At the LDA level, 3R-niobium(IV) sulfide shows a volume of 18.0 Å³ per atom.

According to PBE, LaCoO2S (space group Pmm2) has a volume of 15.2 Å³ per atom.